Simulation summary

formula, space group, case, theory, remark, formation energy per kink [meV], "estimated mean separation of thermally excited kinks (25 °C, independent-kink approximation) [nm]", "estimated mean separation of thermally excited kinks (200 °C, independent-kink approximation) [nm]", "estimated mean separation of thermally excited kinks (400 °C, independent-kink approximation) [nm]"
Co, Fm-3m, "kink in the A step (close-packed, with a square microfacet) on the (111) surface, unreconstructed, from the vicinal (659) surface with kinks 8.6 Å apart and terraces 8.1 Å wide", LDA on rescaled PBEsol geometries, the same calculation in r2SCAN+rVV10 missed its lab check, 185, 170, 12, 3.2